optB88-vdW on rev-vdW-DF2 geometries run on clean Cu(111), ordered monolayer of the carboxylic acid C13H26O2 (R-COOH → RCOO* + ½ H2, R = dodecyl), 4.55 molecules per nm², 1 per cell (remark: not checked against measurements; noisy by about 0.05 eV) finished: substrate work function before coating = 5.06 eV